| crystal | method | remark | thermochemical threshold at 0 K [eV] |
|---|---|---|---|
| the gas-phase dissociative electron attachment e⁻ + SbH2Br → SbH2 + Br⁻ | CCSD(T)//ωB97X-D3(BJ) | not checked against measurements | -0.63 |